Computed values

Bi2Sn2TeS4 in Cm, no. 8
functional: HSE
remark: doubtful: it includes the strain energy of another functional's geometry
mixing enthalpy with respect to Cm Sn2Bi2Te5 and Cm Sn2Bi2S5: -0.969 meV per atom